Simulation summary

Ti-Al compound TiAl₃ (I4/mmm), solute Ni atoms, element-rich limits at μ_i = μ_i(pure element) or where a vacancy formation energy reaches zero, other compounds neglected; RPBE on r2SCAN geometries (remark: the same calculation in r2SCAN missed its lab check; this route is in doubt); Ti-rich equilibrium activation enthalpy of diffusion via V_Al, with its most stable site as the zero of energy 2.76 eV; Al-rich equilibrium activation enthalpy of diffusion via V_Al, with its most stable site as the zero of energy 4.09 eV
NiAl (Pm-3m), dissolved W, rich limits set by the pure elements or spontaneous vacancies, ignoring other compounds; DFT-r2SCAN (remark: this method missed its lab check); Ni-rich equilibrium activation enthalpy of diffusion via V_Al, with its most stable site as the zero of energy 3.28 eV; Al-rich equilibrium activation enthalpy of diffusion via V_Al, with its most stable site as the zero of energy 4.90 eV
Al-Sc compound Al₃Sc (Pm-3m), solute Na atoms, element-rich limits at μ_i = μ_i(pure element) or where a vacancy formation energy reaches zero, other compounds neglected; RPBE on r2SCAN geometries (remark: the same calculation in r2SCAN missed its lab check); Al-rich equilibrium activation enthalpy of diffusion via V_Al, with its most stable site as the zero of energy 3.25 eV; Sc-rich equilibrium activation enthalpy of diffusion via V_Al, with its most stable site as the zero of energy 1.70 eV
CuAl2 (I4/mcm), dissolved Mg, rich limits set by the pure elements or spontaneous vacancies, ignoring other compounds; optB86b-vdW on r2SCAN geometries (remark: the same calculation in r2SCAN missed its lab check; this route is in doubt); Cu-rich equilibrium activation enthalpy of diffusion via V_Al, with its most stable site as the zero of energy 1.60 eV; Al-rich equilibrium activation enthalpy of diffusion via V_Al, with its most stable site as the zero of energy 1.84 eV